* Sr2Ir4Ge3As (space group P-4m2, no. 115): r²SCAN unscreened intraband plasma energy 3.63 eV, smallest principal value of unscreened ħω_p 1.77 eV, lowest plasmon energy 16.89 eV, −ε1/ε2 at 633 nm 0.33, absorptance averaged over the solar spectrum in the opaque limit 42 %, VLT (10 nm film) 32 %
* Co3Ga2Ge2 (space group Immm, no. 71): r²SCAN unscreened intraband plasma energy 4.82 eV, smallest principal value of unscreened ħω_p 3.25 eV, lowest plasmon energy 19.03 eV, absorptance averaged over the solar spectrum in the opaque limit 49 %, VLT (10 nm film) 31 %, spectral width of the indefinite-permittivity range 0.00 eV
* SrLa3Pd8 (space group P3m1, no. 156): r²SCAN unscreened intraband plasma energy 2.44 eV, lowest plasmon energy 8.88 eV, absorptance averaged over the solar spectrum in the opaque limit 44 %, VLT (10 nm film) 22 %, spectral width of the indefinite-permittivity range 0.00 eV, mean imaginary dielectric constant ε₂ due to interband transitions at wavelengths of 800 to 2500 nm 37
* KBi2Cl8 (space group Cmmm, no. 65): r2SCAN+rVV10 unscreened intraband plasma energy 2.24 eV, smallest principal value of unscreened ħω_p 0.04 eV, lowest plasmon energy 1.73 eV, onset of interband transitions 3.45 eV, width of the transparency window above the plasmon 1.72 eV, absorptance averaged over the solar spectrum in the opaque limit 75 %
* Y4Ru3Ag (space group P4/mmm, no. 123): r²SCAN unscreened intraband plasma energy 4.77 eV, smallest principal value of unscreened ħω_p 4.32 eV, lowest plasmon energy 11.60 eV, −ε1/ε2 at 633 nm 0.07, absorptance averaged over the solar spectrum in the opaque limit 41 %, VLT (10 nm film) 33 %
* MgAg12In3 (space group P4/mmm): r²SCAN unscreened intraband plasma energy 7.57 eV, smallest principal value of unscreened ħω_p 7.16 eV, −ε1/ε2 at 633 nm 3.0, absorptance averaged over the solar spectrum in the opaque limit 16 %, VLT (10 nm film) 41 %, spectral width of the indefinite-permittivity range 0.00 eV
* Hf4MnIr3 (space group I4/mmm, no. 139): r²SCAN unscreened intraband plasma energy 4.09 eV, smallest principal value of unscreened ħω_p 3.75 eV, lowest plasmon energy 13.83 eV, absorptance averaged over the solar spectrum in the opaque limit 44 %, VLT (10 nm film) 21 %, spectral width of the indefinite-permittivity range 0.00 eV
* MgScNb2N4 (space group P2/m, no. 10): r²SCAN unscreened intraband plasma energy 5.42 eV, smallest principal value of unscreened ħω_p 3.54 eV, lowest plasmon energy 2.28 eV, width of the transparency window above the plasmon 0.00 eV, absorptance averaged over the solar spectrum in the opaque limit 43 %, VLT (10 nm film) 68 %
* Sr2In17 (space group R-3m, no. 166): r²SCAN unscreened intraband plasma energy 4.42 eV, lowest plasmon energy 11.08 eV, −ε1/ε2 at 633 nm 1.3, absorptance averaged over the solar spectrum in the opaque limit 18 %, VLT (10 nm film) 18 %, spectral width of the indefinite-permittivity range 0.00 eV
* ScMnCoSi2 (space group I-4m2, no. 119): r²SCAN unscreened intraband plasma energy 3.63 eV, smallest principal value of unscreened ħω_p 3.02 eV, lowest plasmon energy 17.68 eV, absorptance averaged over the solar spectrum in the opaque limit 46 %, VLT (10 nm film) 28 %, spectral width of the indefinite-permittivity range 0.00 eV
* Ta6Si5 (space group Ibam): r²SCAN unscreened intraband plasma energy 2.71 eV, smallest principal value of unscreened ħω_p 2.15 eV, lowest plasmon energy 21.14 eV, absorptance averaged over the solar spectrum in the opaque limit 44 %, VLT (10 nm film) 25 %, spectral width of the indefinite-permittivity range 0.00 eV
* ZrTa6C3S6 (space group C2/m, no. 12): r²SCAN unscreened intraband plasma energy 3.02 eV, smallest principal value of unscreened ħω_p 2.06 eV, lowest plasmon energy 22.02 eV, absorptance averaged over the solar spectrum in the opaque limit 50 %, VLT (10 nm film) 45 %, spectral width of the indefinite-permittivity range 0.00 eV
* L12 Cu3Al (space group Pm-3m): r²SCAN unscreened intraband plasma energy 9.02 eV, −ε1/ε2 at 633 nm 5.2, absorptance averaged over the solar spectrum in the opaque limit 21 %, VLT (10 nm film) 54 %, mean imaginary dielectric constant ε₂ due to interband transitions at wavelengths of 800 to 2500 nm 3.3
* Ca2AgSn8 (space group P4/mmm, no. 123): r²SCAN unscreened intraband plasma energy 5.44 eV, smallest principal value of unscreened ħω_p 4.98 eV, lowest plasmon energy 12.98 eV, −ε1/ε2 at 633 nm 1.4, absorptance averaged over the solar spectrum in the opaque limit 19 %, VLT (10 nm film) 20 %
* La2Ir3AuSn4 (space group P-4m2, no. 115): r²SCAN unscreened intraband plasma energy 3.87 eV, smallest principal value of unscreened ħω_p 1.93 eV, lowest plasmon energy 13.97 eV, −ε1/ε2 at 633 nm 0.06, absorptance averaged over the solar spectrum in the opaque limit 43 %, VLT (10 nm film) 35 %
* CaZn2Ge2 (space group I4/mmm, no. 139): r²SCAN unscreened intraband plasma energy 4.04 eV, smallest principal value of unscreened ħω_p 3.54 eV, lowest plasmon energy 14.25 eV, absorptance averaged over the solar spectrum in the opaque limit 48 %, VLT (10 nm film) 17 %, spectral width of the indefinite-permittivity range 0.00 eV
* SrAu9Zn3 (space group C2/m, no. 12): r²SCAN unscreened intraband plasma energy 5.72 eV, smallest principal value of unscreened ħω_p 5.32 eV, −ε1/ε2 at 633 nm 1.1, absorptance averaged over the solar spectrum in the opaque limit 25 %, VLT (10 nm film) 31 %, spectral width of the indefinite-permittivity range 0.00 eV
* V3N2 (space group R-3c, no. 167): r²SCAN unscreened intraband plasma energy 3.41 eV, smallest principal value of unscreened ħω_p 3.35 eV, −ε1/ε2 at 633 nm 0.07, absorptance averaged over the solar spectrum in the opaque limit 40 %, VLT (10 nm film) 20 %, mean imaginary dielectric constant ε₂ due to interband transitions at wavelengths of 800 to 2500 nm 46
* Mn7ZnN2 (space group P4/mmm): r²SCAN unscreened intraband plasma energy 2.41 eV, smallest principal value of unscreened ħω_p 1.65 eV, lowest plasmon energy 13.10 eV, absorptance averaged over the solar spectrum in the opaque limit 50 %, VLT (10 nm film) 25 %, spectral width of the indefinite-permittivity range 0.00 eV
* Ag6InSb (space group P-6m2): r²SCAN unscreened intraband plasma energy 5.55 eV, smallest principal value of unscreened ħω_p 5.40 eV, lowest plasmon energy 10.44 eV, −ε1/ε2 at 633 nm 1.2, absorptance averaged over the solar spectrum in the opaque limit 27 %, VLT (10 nm film) 29 %
* In6Sn5 (space group C2/m, no. 12): r²SCAN unscreened intraband plasma energy 6.08 eV, smallest principal value of unscreened ħω_p 5.26 eV, lowest plasmon energy 12.10 eV, −ε1/ε2 at 633 nm 1.4, absorptance averaged over the solar spectrum in the opaque limit 17 %, VLT (10 nm film) 14 %
* NbNi5Zn4 (space group P4/mmm): r²SCAN unscreened intraband plasma energy 5.11 eV, smallest principal value of unscreened ħω_p 4.97 eV, lowest plasmon energy 13.90 eV, −ε1/ε2 at 633 nm 0.49, absorptance averaged over the solar spectrum in the opaque limit 36 %, VLT (10 nm film) 29 %
* RhBi4 (space group P4/nbm): r2SCAN+rVV10 unscreened intraband plasma energy 4.14 eV, smallest principal value of unscreened ħω_p 4.04 eV, lowest plasmon energy 15.10 eV, absorptance averaged over the solar spectrum in the opaque limit 36 %, VLT (10 nm film) 16 %, spectral width of the indefinite-permittivity range 0.00 eV
* BiNbSe2 (space group R-3m, no. 166): r²SCAN unscreened intraband plasma energy 4.83 eV, smallest principal value of unscreened ħω_p 2.64 eV, lowest plasmon energy 7.58 eV, −ε1/ε2 at 633 nm 0.51, absorptance averaged over the solar spectrum in the opaque limit 37 %, VLT (10 nm film) 39 %
* Ca2Pt4GeSi3 (space group P-4m2, no. 115): r²SCAN unscreened intraband plasma energy 4.93 eV, smallest principal value of unscreened ħω_p 2.14 eV, lowest plasmon energy 17.89 eV, −ε1/ε2 at 633 nm 0.90, absorptance averaged over the solar spectrum in the opaque limit 34 %, VLT (10 nm film) 37 %
* Sc2Ru5GaB2 (space group P4/mbm, no. 127): r²SCAN unscreened intraband plasma energy 3.77 eV, smallest principal value of unscreened ħω_p 2.31 eV, lowest plasmon energy 21.70 eV, −ε1/ε2 at 633 nm 0.02, absorptance averaged over the solar spectrum in the opaque limit 43 %, VLT (10 nm film) 38 %
* La2MgCoSb (space group P4/mmm, no. 123): r2SCAN+rVV10 unscreened intraband plasma energy 3.15 eV, smallest principal value of unscreened ħω_p 2.88 eV, lowest plasmon energy 12.92 eV, absorptance averaged over the solar spectrum in the opaque limit 51 %, VLT (10 nm film) 28 %, spectral width of the indefinite-permittivity range 0.00 eV
* LaCuAu4In2 (space group R-3m, no. 166): r²SCAN unscreened intraband plasma energy 5.33 eV, smallest principal value of unscreened ħω_p 3.29 eV, lowest plasmon energy 11.50 eV, −ε1/ε2 at 633 nm 0.52, absorptance averaged over the solar spectrum in the opaque limit 32 %, VLT (10 nm film) 26 %
* CrAgAl2 (space group P4/mmm): r²SCAN unscreened intraband plasma energy 4.05 eV, lowest plasmon energy 16.26 eV, absorptance averaged over the solar spectrum in the opaque limit 44 %, VLT (10 nm film) 22 %, spectral width of the indefinite-permittivity range 0.00 eV, mean imaginary dielectric constant ε₂ due to interband transitions at wavelengths of 800 to 2500 nm 38
* CrMnZn (space group Imm2): r²SCAN unscreened intraband plasma energy 3.52 eV, smallest principal value of unscreened ħω_p 1.16 eV, lowest plasmon energy 13.51 eV, onset of interband transitions 0.68 eV, absorptance averaged over the solar spectrum in the opaque limit 51 %, VLT (10 nm film) 23 %
* Sc2ZrPdO (space group P4/mmm, no. 123): r²SCAN unscreened intraband plasma energy 3.81 eV, lowest plasmon energy 13.25 eV, absorptance averaged over the solar spectrum in the opaque limit 46 %, VLT (10 nm film) 26 %, spectral width of the indefinite-permittivity range 0.00 eV, mean imaginary dielectric constant ε₂ due to interband transitions at wavelengths of 800 to 2500 nm 26
* Hf5AgSn3 (space group P63/mcm, no. 193): r²SCAN unscreened intraband plasma energy 2.85 eV, smallest principal value of unscreened ħω_p 1.75 eV, absorptance averaged over the solar spectrum in the opaque limit 46 %, VLT (10 nm film) 27 %, mean imaginary dielectric constant ε₂ due to interband transitions at wavelengths of 800 to 2500 nm 31